| compound | symmetry | system | method | remark | result |
|---|---|---|---|---|---|
| Ba1 I6 Sr1 Tl2 | R3 | +1.5% uniaxial strain along [0001] | PBE0 | - | calculated bandgap energy 4.9 eV |
| Hf1 O4 Pt1 | C2/m | - | MS-PBEl | - | calculated minimum direct energy gap 2.087 eV |
| ordered Mo0.5W0.5 | P4/nmm | - | WC | - | density of states N(E) averaged over approximately E_F ± 0.2 eV 0.537 states/eV per atom; average Fermi velocity 5.006 10⁵ m/s |
| Cu4 Mo1 Pt5 | P4/mmm | -2% biaxial strain in the (001) plane | LDA | - | density of states N(E) averaged over approximately E_F ± 0.2 eV 0.769 states/eV per atom |
| Hg1 In1 Pd1 Pt1 | Pmmm | at 8 GPa | SevenNet-l3i5 (machine-learned potential) | - | average volume per atom 17 Å³/atom |
| Co2 Fe3 Mn2 Ni3 | P4/mmm | - | N12 | - | calculated bandgap energy 0.0 eV |
| BaSe2Mo2O11 | Cmc21 | +1.5% biaxial strain in the (010) plane | GGA-PBEsol | - | maximum first-shell Mo–neighbour separation r_max 2.211 Å; strain component in the direction normal to (010) -1.875 % |
| Cr1 F6 Ta1 | I4/mmm | - | HSE | - | maximum local spin moment 3.737 μB |
| Mg2TaN3 | C2/c | - | MACE-MPA-0 (machine-learned potential) | - | lowest optical-branch frequency at the BZ center (negative for an imaginary mode) 86.18 cm-1 |
| FeB-type zirconium monogermanide | - | at 4 GPa | r²SCAN | - | maximum first-shell Ge–neighbour separation r_max 3.016 Å; volumetric change -2.810 % |
| As4 Cd1 Ga4 Se1 | R3m | - | GGA-PBEsol | doubtful: the gap is so narrow that the bands may be inverted | m_e* 0.02 m₀ |
| Li4 Np1 O5 | I4/m | - | r²SCAN | - | average volume per atom 10 Å³/atom |
| TiZnIn | P63/mmc | - | HSE12s | - | bulk modulus K 104 GPa |
| Cd1 Ga1 P1 Se1 | R3m | - | LDA | doubtful: it includes the strain energy of another functional's geometry | formation energy -0.4 eV per atom |
| Na9NTe3 | Pm-3m | - | GGA-PBEsol | - | Hill-averaged shear modulus G_H 14.45 GPa; VRH Young's modulus 36.25 GPa; stiffness matrix element C11 40.66 GPa; stiffness matrix element C12 16.59 GPa; stiffness matrix element C44 16.33 GPa |
| GaAl3P3As | Pm | - | HSE | - | m_e* 0.33 m₀ |